Relaxed structures from a DFT study of these cases:
- bulk monoclinic (P21/c) Hf0.5Zr0.5O2; ordered alloy, clamped to the polar phase's lattice in its (001) plane, twofold axis a along the polar phase's long axis
- bulk rutile RuO2; stress-free
- a shorted capacitor of monoclinic (P21/c) Hf0.5Zr0.5O2 (001) between O-ended RuO2(100) electrodes; 8 cation planes thick, ordered alloy, clamped to the polar phase's lattice, twofold axis a along the polar phase's long axis, rutile RuO2 strained to fit the film, abrupt single-domain model

They can include metastable forms, forms that only their symmetry keeps from distorting, and reference structures, such as a clean host or a free molecule. Many lattices were held, and may come from another functional. Learned potentials proposed many of the starting structures, and made any amorphous part.

A periodic stack of film and electrode (24 Hf, 156 O, 30 Ru and 24 Zr atoms), relaxed in r2SCAN+rVV10 with its third lattice vector free:
234
Lattice="5.2453 0 0 0.0046 15.1053 0 -2.1015 5.9897 32.7398" pbc="T T T"
Hf 0.169 4.759 0.148
Zr 2.725 7.316 0.136
O 2.052 4.019 0.195
Zr 2.895 2.192 0.269
O 1.859 14.195 0.392
O 4.766 2.916 0.634
O 1.426 8.801 0.586
O 3.89 10.874 0.967
O 3.92 5.757 1.193
O 4.042 0.605 1.284
O 1.322 1.253 1.363
O 1.265 6.19 1.404
O 1.156 11.255 1.36
O 3.671 8.197 1.82
O 3.428 13.064 2.028
Zr 2.38 9.845 2.282
Zr 2.412 14.808 2.407
O 3.119 2.84 2.465
Zr 2.459 4.734 2.477
Hf 5.012 2.004 2.702
Hf 5.007 11.997 2.706
Hf 5.054 6.995 2.754
O 0.643 3.835 2.89
O 0.786 13.724 2.98
O 0.983 8.608 3.127
O 3.906 10.454 3.67
O 3.908 5.474 3.79
O 3.886 15.498 3.787
O 1.309 0.922 3.928
O 1.35 10.975 3.932
O 1.365 5.949 3.997
O 4.335 7.78 4.606
O 4.522 2.651 4.745
O 4.429 12.728 4.678
Hf 0.224 9.469 4.934
Hf 0.19 14.504 4.925
Hf 0.201 4.429 4.969
Zr 2.838 1.585 5.302
Zr 2.835 11.641 5.326
Zr 2.832 6.618 5.393
O 1.868 3.377 5.509
O 1.813 13.4 5.546
O 1.724 8.309 5.675
O 3.975 10.083 6.326
O 3.987 15.123 6.345
O 3.994 5.062 6.372
O 1.233 10.616 6.539
O 1.236 15.66 6.523
O 1.235 5.567 6.583
O 3.395 2.261 7.31
O 3.457 7.329 7.321
O 3.408 12.339 7.291
Zr 2.39 14.104 7.514
Zr 2.394 4.017 7.553
Zr 2.375 9.065 7.56
Hf -0.24 11.24 7.937
Hf -0.23 16.275 7.938
Hf -0.221 6.194 7.994
O 0.767 2.929 8.17
O 0.81 7.932 8.239
O 0.779 12.995 8.155
O 3.887 9.693 8.949
O 3.874 14.743 8.928
O 3.876 4.655 8.968
O 1.323 10.221 9.146
O 1.335 15.259 9.127
O 1.336 5.171 9.167
O 4.439 1.88 9.926
O 4.431 6.919 9.94
O 4.4 11.983 9.855
Hf 0.187 13.72 10.101
Hf 0.195 3.639 10.158
Hf 0.205 8.674 10.157
Zr 2.835 10.849 10.534
Zr 2.817 15.897 10.542
Zr 2.821 5.81 10.581
O 1.812 2.548 10.786
O 1.803 7.576 10.803
O 1.754 12.585 10.774
O 3.976 14.346 11.512
O 3.975 4.254 11.572
O 3.978 9.298 11.556
O 1.225 4.791 11.75
O 1.218 14.852 11.723
O 1.236 9.831 11.769
O 3.489 11.606 12.419
O 3.4 6.515 12.548
O 3.344 16.537 12.586
Zr 2.38 13.296 12.702
Zr 2.37 3.224 12.793
Zr 2.378 8.273 12.769
Hf -0.234 15.485 13.126
Hf -0.223 5.409 13.17
Hf -0.258 10.444 13.16
O 0.785 7.185 13.416
O 0.691 17.263 13.35
O 0.878 12.132 13.489
O 3.848 13.964 14.099
O 3.9 3.885 14.168
O 3.863 8.938 14.163
O 1.328 4.415 14.309
O 1.305 14.439 14.305
O 1.307 9.459 14.424
O 4.228 11.307 14.967
O -0.819 6.19 15.113
O -0.674 16.078 15.205
Hf 0.16 12.917 15.341
Hf 0.208 7.914 15.388
Hf 0.203 17.908 15.394
Zr 2.756 15.177 15.618
O 2.096 17.071 15.631
Zr 2.804 5.103 15.689
Zr 2.834 10.066 15.812
O 1.786 6.846 16.068
O 1.539 11.711 16.277
O 3.889 3.553 16.733
O 4.06 8.657 16.734
O 3.95 13.721 16.692
O 1.17 4.2 16.812
O 1.296 14.154 16.9
O 1.328 9.037 17.127
O 3.792 11.111 17.508
O 0.45 16.994 17.462
O 3.365 5.72 17.701
Zr 2.323 17.716 17.826
Hf -0.197 15.15 17.947
O 3.165 15.889 17.902
Zr 2.487 12.592 17.957
Zr 2.295 7.341 18.147
Hf -0.239 4.572 18.258
Hf -0.168 9.803 18.338
O 0.448 6.419 18.712
O 1.436 11.121 19.044
O 3.615 8.499 19.168
O -0.369 13.511 19.202
O 1.288 3.65 19.327
O 3.834 18.447 19.52
O 0.468 15.873 19.802
O 0.844 8.677 19.94
O 2.276 13.423 19.859
O 2.389 6.138 20.141
O -1.106 10.815 20.113
Ru 0.599 14.098 20.709
Ru 2.407 4.269 20.77
Ru 0.729 6.881 20.779
Ru 2.436 11.586 20.751
Ru -1.057 16.769 20.755
Ru -0.926 9.08 20.925
O 2.553 17.508 21.511
O 0.814 5.022 21.585
O 2.626 9.846 21.646
O 0.802 12.345 21.581
O -0.953 14.967 21.562
O -0.972 7.303 21.68
O -0.036 17.511 22.14
O 3.421 12.376 22.225
O 1.632 14.901 22.154
O 3.429 4.869 22.252
O 1.654 7.412 22.394
O -0.013 9.87 22.406
Ru 3.269 14.181 23.022
Ru 1.55 16.707 22.991
Ru -0.175 19.271 23.043
Ru -0.187 11.677 23.12
Ru 3.297 6.626 23.17
Ru 1.62 9.181 23.181
O 3.162 15.979 23.845
O -0.337 13.469 23.89
O 1.453 18.503 23.858
O -0.309 5.917 23.982
O 3.232 8.423 24.018
O 1.462 10.98 23.982
O 0.552 15.97 24.493
O -1.179 18.486 24.502
O 2.3 5.925 24.621
O -1.169 10.959 24.637
O 2.305 13.454 24.551
O 0.598 8.473 24.676
Ru -1.071 16.702 25.33
Ru 0.675 14.19 25.367
Ru 2.442 19.218 25.368
Ru 0.694 6.667 25.464
Ru -1.036 9.184 25.505
Ru 2.459 11.697 25.47
O 0.831 4.855 26.212
O -0.942 14.928 26.199
O 2.539 17.414 26.158
O -0.93 7.4 26.331
O 2.585 9.918 26.343
O 0.829 12.434 26.286
O -0.096 17.466 26.818
O 3.47 12.42 26.946
O 1.672 14.91 26.855
O 3.444 19.971 26.851
O 1.681 7.385 26.975
O -0.026 9.911 26.99
Ru 3.32 14.214 27.717
Ru 1.516 16.709 27.656
Ru -0.16 19.263 27.664
Ru 3.308 6.618 27.79
Ru 1.586 9.182 27.844
Ru -0.136 11.708 27.814
O 3.149 16.02 28.429
O 1.482 18.479 28.441
O -0.3 5.915 28.58
O -0.289 13.514 28.61
O 3.17 8.377 28.694
O 1.499 10.987 28.681
O 0.509 16.046 29.191
O -1.139 18.589 29.155
O 2.313 5.767 29.251
O 0.577 8.384 29.323
O -1.163 10.923 29.272
O 2.328 13.546 29.254
Ru -1.185 16.814 29.91
Ru 0.718 6.521 30.064
Ru -1.059 9.122 30.08
Ru 2.53 11.794 30.124
Ru 0.695 14.307 30.084
Ru 2.403 19.015 30.054
O -1.009 15.079 30.722
O 0.741 19.756 30.693
O 2.287 17.218 30.89
O 2.66 10.019 31.031
O 0.855 12.47 30.977
O -0.71 7.446 31.314
O 1.83 7.144 31.508
O -1.743 12.382 31.63
O -0.487 17.397 31.667
O 1.689 14.773 31.794
O 2.676 19.477 32.127
Hf -1.96 16.098 32.496
Hf -1.892 6.221 32.579
Zr 0.825 18.563 32.687
